Calculated properties

According to r²SCAN, ThSbSe in P4/nmm has a crystallographic density D_x of 8.90 g cm⁻³, a formation energy ΔE_cp relative to the most competing phases of 35 meV/atom, a cohesive energy of the solid of 5.12 eV per atom and a density of states at the Fermi energy of 0.44 per eV per atom.
According to r²SCAN, rhombohedral LaHf₂NbC₂N₂ in #166 has a crystallographic density D_x of 10.23 g cm⁻³, a formation energy ΔE_cp relative to the most competing phases of 24 meV/atom, a cohesive energy of the solid of 7.30 eV per atom and a density of states at the Fermi energy of 0.30 per eV per atom.
At the r2SCAN+rVV10 level, Li10ZnGeSi4Te4Se12 in C2 shows a crystallographic density D_x of 3.83 g cm⁻³, a formation energy ΔE_cp relative to the most competing phases of 27 meV/atom and a cohesive energy of the solid of 3.49 eV per atom.
At the r²SCAN level, orthorhombic Sc₂SiSe in #63 shows a crystallographic density D_x of 4.26 g cm⁻³, a formation energy ΔE_cp relative to the most competing phases of 4 meV/atom, a cohesive energy of the solid of 5.18 eV per atom and a density of states at the Fermi energy of 0.45 per eV per atom.
According to r2SCAN+rVV10, hexagonal CuGa in #194 has a crystallographic density D_x of 8.28 g cm⁻³, a formation energy ΔE_cp relative to the most competing phases of 101 meV/atom, a cohesive energy of the solid of 3.60 eV per atom and a density of states at the Fermi energy of 0.23 per eV per atom.
At the r2SCAN+rVV10 level, rhombohedral Ba₃O₂ in #166 shows a crystallographic density D_x of 5.35 g cm⁻³, a formation energy ΔE_cp relative to the most competing phases of 70 meV/atom, a cohesive energy of the solid of 4.67 eV per atom and a density of states at the Fermi energy of 0.52 per eV per atom.
At the GGA-PBEsol level, tetragonal Sr₂NiPdB₂N₂ in #115 shows a crystallographic density D_x of 5.95 g cm⁻³, a formation energy ΔE_cp relative to the most competing phases of 16 meV/atom and a density of states at the Fermi energy of 0.11 per eV per atom.
At the r2SCAN+rVV10 level, trigonal CuCo₂RhTe₆ in #162 shows a crystallographic density D_x of 8.11 g cm⁻³, a formation energy ΔE_cp relative to the most competing phases of 43 meV/atom, a cohesive energy of the solid of 3.72 eV per atom and a density of states at the Fermi energy of 0.42 per eV per atom.
According to r2SCAN+rVV10, tetragonal ZnBeS₂ in #122 has a crystallographic density D_x of 3.45 g cm⁻³, a formation energy ΔE_cp relative to the most competing phases of 11 meV/atom and a cohesive energy of the solid of 4.03 eV per atom.
According to r²SCAN, tetragonal Cu₄SiP₁₁ in #81 has a crystallographic density D_x of 3.75 g cm⁻³, a formation energy ΔE_cp relative to the most competing phases of 56 meV/atom, a cohesive energy of the solid of 3.72 eV per atom and a density of states at the Fermi energy of 0.36 per eV per atom.
According to r²SCAN, Ti12Pt2Au4C9 in P-3m1 has a crystallographic density D_x of 9.15 g cm⁻³, a formation energy ΔE_cp relative to the most competing phases of 31 meV/atom, a cohesive energy of the solid of 6.40 eV per atom and a density of states at the Fermi energy of 0.35 per eV per atom.
At the r²SCAN level, Hf12Mo3C14 in Cm (no spin) shows a crystallographic density D_x of 12.01 g cm⁻³, a cohesive energy of the solid of 7.75 eV per atom and a density of states at the Fermi energy of 0.271 per eV per atom.
According to r²SCAN, Li2CdSiSe4 in I-4 has a crystallographic density D_x of 4.01 g cm⁻³, a formation energy ΔE_cp relative to the most competing phases of 6 meV/atom and a cohesive energy of the solid of 3.34 eV per atom.
According to r²SCAN, hexagonal Zr₅AgGa₃ in #193 has a crystallographic density D_x of 7.29 g cm⁻³, a formation energy ΔE_cp relative to the most competing phases of 53 meV/atom, a cohesive energy of the solid of 4.90 eV per atom and a density of states at the Fermi energy of 0.77 per eV per atom.
At the r²SCAN level, hexagonal Hf₅In₂B₈ in #187 shows a crystallographic density D_x of 10.73 g cm⁻³, a formation energy ΔE_cp relative to the most competing phases of 30 meV/atom, a cohesive energy of the solid of 6.62 eV per atom and a density of states at the Fermi energy of 0.30 per eV per atom.
According to r²SCAN, tetragonal FePt₂Zn in #123 has a crystallographic density D_x of 15.12 g cm⁻³, a formation energy ΔE_cp relative to the most competing phases of 2 meV/atom, a cohesive energy of the solid of 4.86 eV per atom and a density of states at the Fermi energy of 0.39 per eV per atom.